Calculated properties

We ran PBE0-D3(BJ)/SMD//B3LYP-D4 on the aqueous cleavage of the Si-H bond of SiH(CH3)2-H (a cluster model of hydrogen-rich SiC or SiCO) by OH⁻ (3 further explicit waters, etchant at 1 mol/L, associative path) (remark: this method missed its lab check) and found that its ΔG‡ at 25 °C (maximum rise in G from the reactants or any prior minimum) is 77.0 kJ/mol and its decadic logarithm of the Eyring–Polanyi rate per bond in s⁻¹ at 25 °C with etchant at 1 mol dm⁻³ is -0.7. We ran LC-ωPBE-D3(BJ)/SMD//B3LYP-D4 on the rupture of the Si–N bond of Si(OSiH₃)(NH₂)₂-NHSiH₃ (a model cluster for silicon oxynitride) by a water molecule with the aid of NH₃ in aqueous solution (3 further explicit waters, etchant at 1 mol/L, associative path) (remark: this method missed its lab check; probably overstates the barrier, as another protonated group would leave first; ωB97M-V's Si-N barriers are far below those from measured etch rates) and found that its ΔG‡ at 25 °C (maximum rise in G from the reactants or any prior minimum) is 49.6 kJ/mol and its decadic logarithm of the Eyring–Polanyi rate per bond in s⁻¹ at 25 °C with etchant at 1 mol dm⁻³ is 4.1. When the aqueous cleavage of the Al-N bond of AlCl2(H2O)-NHAl(OH)2(H2O) (a cluster model of AlN) by F⁻ (3 further explicit waters, etchant at 1 mol/L, a path on which the metal first binds the new group) is calculated with PBE0-D3(BJ)/SMD//B3LYP-D4 (remark: this method missed its lab check; the metal has fewer neighbors than in many solids, so may react far more easily than its film; the metal may hold too few waters; ωB97M-V's barriers on metals are below measured ones; forms with a further bridge, which can be much lower, were left out), the ΔG‡ at 25 °C (maximum rise in G from the reactants or any prior minimum) is 49.7 kJ/mol and the decadic logarithm of the Eyring–Polanyi rate per bond in s⁻¹ at 25 °C with etchant at 1 mol dm⁻³ is 4.1. We ran ωB97M-V/SMD//B3LYP-D4 on the H₂PO₄⁻-induced splitting of the Si–N bond of the water-solvated silicon nitride cluster Si(NHSiH₃)(NH₂)₂-NH₂ (3 further explicit waters, etchant at 1 mol/L, associative path) (remark: this method missed its lab check; ωB97M-V's Si-N barriers are far below those from measured etch rates) and found that its ΔG‡ at 25 °C (maximum rise in G from the reactants or any prior minimum) is 29.0 kJ/mol, its decadic logarithm of the Eyring–Polanyi rate per bond in s⁻¹ at 25 °C with etchant at 1 mol dm⁻³ is 7.7 and its decimal logarithm of the second-order Eyring rate coefficient per bond in dm³ mol⁻¹ s⁻¹ at 25 °C and infinite dilution is 7.7. When Si(SiH₃)(OH)₂-H + OH⁻ + N(CH₃)₄⁺ (aq), Si-H bond cleavage (Si cluster) (3 further explicit waters, etchant at 1 mol/L, its parts already together, associative path) is calculated with LC-ωPBE-D3(BJ)/SMD//B3LYP-D4 (remark: this method missed its lab check), the ΔG‡ at 25 °C (maximum rise in G from the reactants or any prior minimum) is 45.1 kJ/mol and the per-bond log10 TST rate (rate in s⁻¹) for 1 M preassociated etchant at T = 25 °C is 4.9. When Si(OH)₃-N(SiH₃)₂ + H₂O₂ (O-O intact) in aqueous solution, Si-N bond cleavage (silicon nitride cluster model) (3 further explicit waters, etchant at 1 mol/L, associative path) is calculated with PBE0-D3(BJ)/SMD//B3LYP-D4 (remark: this method missed its lab check; ωB97M-V's Si-N barriers are far below those from measured etch rates), the ΔG‡ at 25 °C (maximum rise in G from the reactants or any prior minimum) is 97.2 kJ/mol and the decadic logarithm of the Eyring–Polanyi rate per bond in s⁻¹ at 25 °C with etchant at 1 mol dm⁻³ is -4.2. When the aqueous cleavage of the Ge-Ge bond of Ge(OH)-Ge at a corner of a ten-atom cage cut from germanium and capped with H, as on a (111) face (a cluster model of germanium) by water (3 further explicit waters, in pure water, associative path) is calculated with ωB97M-V/C-PCM//B3LYP-D4 (remark: this method missed its lab check; ωB97M-V's barriers for Ge and SiGe are far above those from measured etch rates), the ΔG‡ at 25 °C (maximum rise in G from the reactants or any prior minimum) is 146.8 kJ/mol and the base-10 logarithm of the per-bond Eyring rate (s⁻¹) in neat water at 25 °C is -12.9. When the aqueous cleavage of the Ge-O bond of Ge(GeH3)(OH)2-OGeH3 (a cluster model of germanium's native oxide) by HF with H3O⁺ (3 further explicit waters, etchant at 1 mol/L, its parts already together, an alternative to the lowest path found, associative path) is calculated with LC-ωPBE-D3(BJ)/SMD//B3LYP-D4 (remark: this method missed its lab check), the ΔG‡ at 25 °C (maximum rise in G from the reactants or any prior minimum) is 29.0 kJ/mol.